DFT results

crystal & space group & theory & ΔHf [eV per atom] \\
\hline
Ca2RhCuGa & Imm2 & LDA & -0.49 \\
CuHfPdSn2 & I-4m2 & r2SCAN+SOC & -0.11 \\
BaCu6Ga3Sr2 & C2/m & MACE-MPA-0 (machine-learned potential) & -0.25 \\
Cu3Ge2Sc3Si & P-62m & r2SCAN+D3(BJ) & -0.75 \\